Sc$_{2}$In$_{4}$O$_{9}$ (P$\bar{3}$c1, #165) by GLLB-SC → calculated GLLB-SC band gap 4.69 eV